Relaxed structures from a DFT study of Ba on Al's site in Al2SbAs (P-4m2)

They can include metastable forms and reference structures, such as a clean host or a free molecule. Learned potentials proposed many of the starting structures, and made any amorphous part.

A periodic cell (Al23As12BaSb12, net moment 1 μB), relaxed in DD-RSH-CAM:
48
Lattice="-4.1789 -8.3578 -5.9181 4.1789 -8.3578 5.9181 -8.3578 4.1789 5.9181" pbc="T T T"
Ba -3.837 -6.198 -3.466
As -6.783 -6.264 -2.882
Al -2.159 -12.552 -1.689
Al -6.439 -8.339 -1.637
Al -6.491 -4.186 -1.626
Al -1.918 -8.429 -1.446
Al -1.928 -4.092 -1.415
Sb -4.227 -8.319 -0.141
Sb -4.247 -4.204 -0.147
Sb -8.473 -4.124 0.064
Al -4.236 -10.442 1.447
Al -4.195 -6.257 1.492
Al -4.084 -2.105 1.472
Al -0.037 -10.636 1.64
Al -8.342 -6.255 1.581
Al -0.007 -6.278 1.566
Al -8.195 -2.055 1.633
Al 0.083 -1.878 1.633
As -6.275 -10.46 2.87
As -2.191 -10.483 2.88
As -6.24 -6.261 2.907
As -2.126 -6.272 2.874
As 2.055 -6.303 2.922
As -6.078 -2.102 2.905
As -2.058 -2.049 2.888
As 2.042 -10.527 2.972
As -10.388 -6.21 2.984
As -9.402 -2.076 3.717
Al -6.298 -12.541 4.246
Al -6.258 -8.373 4.223
Al -2.155 -8.378 4.229
Al -2.116 -4.164 4.22
Al 2.009 -8.383 4.26
Al -6.246 -4.177 4.276
Al -6.275 -0.019 4.285
Sb -8.397 -8.413 5.723
Sb -0.077 -8.367 5.832
Sb -0.057 -4.202 5.829
Sb -4.213 -8.382 5.88
Sb -4.169 -4.191 5.875
Sb -8.226 -4.327 6.038
Sb -4.238 -0.019 5.965
Sb -8.233 0.139 6.069
Al -0.26 -6.285 7.422
Al -4.292 -6.284 7.46
Al -4.222 -2.126 7.493
As -2.259 -6.292 8.841
Sb -4.234 -4.055 11.689

A periodic cell (Al23As12BaSb12, charge +1), relaxed in HSE06:
48
Lattice="-4.1789 -8.3578 -5.9181 4.1789 -8.3578 5.9181 -8.3578 4.1789 5.9181" pbc="T T T"
Ba -3.852 -6.833 -3.886
As -6.62 -6.201 -2.843
Al -2.082 -12.52 -1.61
Al -6.397 -8.282 -1.568
Al -6.396 -4.123 -1.591
Al -2.063 -4.05 -1.51
Al -1.952 -8.443 -1.401
Sb -4.208 -8.307 -0.059
Sb -4.229 -4.174 -0.054
Sb -8.395 -8.348 0.091
Sb -8.424 -4.107 0.086
Al -0.068 -10.639 1.544
Al -4.205 -10.425 1.525
Al -4.073 -2.076 1.523
Al 0.001 -6.296 1.605
Al -8.314 -6.228 1.612
Al -4.164 -6.24 1.558
Al -8.112 -2.019 1.627
Al 0.042 -2.112 1.672
As -6.261 -10.418 2.923
As -2.139 -10.433 2.915
As -2.094 -6.24 2.934
As -6.222 -6.254 2.951
As -10.395 -6.202 2.978
As -6.062 -2.077 2.977
As -2.059 -2.02 2.963
As -9.649 -2.051 3.546
Al -6.169 -12.536 4.199
Al 1.943 -8.386 4.156
Al -6.291 -8.341 4.316
Al -2.108 -8.347 4.277
Al -6.202 -4.179 4.307
Al -2.074 -4.146 4.295
Al -6.203 0.03 4.294
Sb -8.377 -8.503 5.845
Sb -4.181 -8.351 5.898
Sb -0.017 -8.353 5.864
Sb -4.141 -4.168 5.914
Sb 0.002 -4.158 5.872
Sb -8.277 0.008 5.945
Sb -8.212 -4.263 6.018
Al -0.092 -6.26 7.429
Al -4.215 -6.269 7.474
Al -4.189 -2.108 7.522
As -6.333 -6.324 8.778
As -2.125 -6.289 8.802
As -6.278 -2.067 8.856
Sb -4.218 -4.712 11.367

A periodic cell (Al23As12BaSb12, charge +1), relaxed in DD-RSH-CAM:
48
Lattice="-4.1789 -8.3578 -5.9181 4.1789 -8.3578 5.9181 -8.3578 4.1789 5.9181" pbc="T T T"
Ba -3.852 -6.854 -3.866
As -6.628 -6.198 -2.844
Al -2.077 -12.52 -1.608
Al -6.4 -8.281 -1.571
Al -6.398 -4.117 -1.593
Al -2.067 -4.051 -1.517
Al -1.948 -8.443 -1.399
Sb -4.209 -8.306 -0.062
Sb -4.232 -4.175 -0.055
Sb -8.397 -8.345 0.092
Sb -8.425 -4.105 0.088
Al -0.068 -10.65 1.54
Al -4.207 -10.423 1.524
Al -4.072 -2.076 1.521
Al 0.001 -6.296 1.606
Al -8.312 -6.225 1.615
Al -4.165 -6.242 1.558
Al -8.113 -2.016 1.628
Al 0.045 -2.116 1.674
As -6.262 -10.415 2.924
As -2.139 -10.431 2.911
As -2.095 -6.238 2.932
As -6.221 -6.254 2.953
As -10.392 -6.202 2.98
As -6.06 -2.076 2.976
As -2.058 -2.018 2.961
As -9.641 -2.051 3.552
Al -6.168 -12.532 4.199
Al 1.946 -8.382 4.156
Al -6.294 -8.34 4.32
Al -2.109 -8.345 4.272
Al -6.203 -4.177 4.305
Al -2.074 -4.143 4.29
Al -6.202 0.032 4.289
Sb -8.377 -8.525 5.854
Sb -0.018 -8.353 5.862
Sb -4.18 -8.349 5.897
Sb -4.139 -4.168 5.912
Sb 0.002 -4.154 5.869
Sb -8.277 0.005 5.94
Sb -8.207 -4.266 6.023
Al -0.097 -6.257 7.423
Al -4.217 -6.268 7.476
Al -4.189 -2.108 7.522
As -6.335 -6.32 8.778
As -2.125 -6.285 8.802
As -6.277 -2.064 8.855
Sb -4.215 -4.716 11.368

A periodic cell (Al23As12BaSb12, atomic moments summing to 0.5 μB), relaxed in r2SCAN+rVV10:
48
Lattice="-4.1789 -8.3578 -5.9181 4.1789 -8.3578 5.9181 -8.3578 4.1789 5.9181" pbc="T T T"
As -6.555 -6.322 -2.901
Al -2.238 -12.536 -1.756
Al -6.33 -8.368 -1.61
Al -6.404 -4.263 -1.585
Al -2.002 -8.449 -1.501
Al -1.902 -4.167 -1.418
Sb -0.048 -16.566 -0.069
Sb -4.191 -8.357 -0.051
Sb -4.183 -4.205 -0.103
Sb -8.349 -8.382 0.045
Sb -8.425 -4.155 0.047
Al -4.198 -10.465 1.527
Al -4.131 -6.257 1.523
Al -4.073 -2.123 1.537
Al -8.339 -6.266 1.589
Al 0.002 -6.239 1.609
Al 0.026 -1.883 1.564
Al -0.013 -10.404 1.694
Al -8.159 -2.115 1.658
Ba 0.376 -13.983 1.895
As -6.262 -10.495 2.923
As -2.093 -6.294 2.948
As -10.456 -6.21 2.905
As -6.198 -6.246 2.887
As -2.037 -2.088 2.935
As 2.085 -10.559 2.981
As -2.147 -10.517 2.953
As -6.075 -2.109 2.96
As -9.705 -2.143 3.487
Al -6.198 -8.366 4.194
Al -6.318 -12.579 4.311
Al -2.126 -8.405 4.297
Al 2.067 -8.412 4.299
Al -6.215 -4.195 4.302
Al -2.081 -4.186 4.284
Al -6.229 -0.02 4.325
Sb -8.42 -7.747 5.427
Sb -4.216 -8.414 5.933
Sb -0.029 -8.393 5.877
Sb -4.152 -4.205 5.916
Sb -0.017 -4.227 5.902
Sb -8.266 -4.197 5.986
Sb -8.213 0.106 6.065
Al -4.217 -6.301 7.501
Al -0.122 -6.321 7.497
Al -4.193 -2.118 7.512
As -2.163 -6.308 8.868
As -6.276 -2.149 8.861
